Calculated properties

hexagonal Ca₆GaN₅ (P6₃/mcm, #193), N self-interstitial (Nᵢ) / r²SCAN with HSE06 band edges (remark: further charges may be stable) / zero-phonon line for electron capture in charge state +2 1.25 eV / E_rel (e⁻ capture at q = +2) 0.48 eV / average phonon energy for electron capture in charge state +2 122 meV / classical electron capture barrier ΔE_b (initial charge +2) 0.30 eV / E_em (radiative e⁻ capture, initial charge +2) 0.77 eV / free-to-bound emission linewidth at 300 K (electron capture in charge state +2) 0.58 eV
rhombohedral BiI3 (R-3), interstitial Cu / r²SCAN+rVV10 with HSE06 band edges (remark: further charges may be stable) / no-phonon line energy for hole trapping by the defect in charge state -1 1.99 eV / relaxation energy for hole capture in charge state -1 0.65 eV / mean phonon energy E_ph for capture of a hole by the -1 charge state 10 meV / lower bound on the Huang–Rhys factor S for hole capture in charge state -1 64.4 / crossing-point barrier for nonradiative multiphonon hole capture by the center in charge state -1 0.69 eV / E_em (radiative h⁺ capture, initial charge -1) 1.34 eV